First-principles data

Li8NbO6 [R-3]; DFT-PBE; volume: 9 Å³/atom
Ba4PbHf5O15 [P4/mmm]; DFT-PBE; volume: 15 Å³/atom